Simulation summary

According to r2SCAN, orthorhombic Ru3Ni2GeSi4 [Amm2, no. 38] (in the Co3Ni2GeSi4 lattice) has a calculated band gap of 0.00 eV. According to SCAN, tetragonal RbCuWO4 [I-4, no. 82] ((001) plane strained biaxially by +3%) has a calculated band gap of 1.70 eV.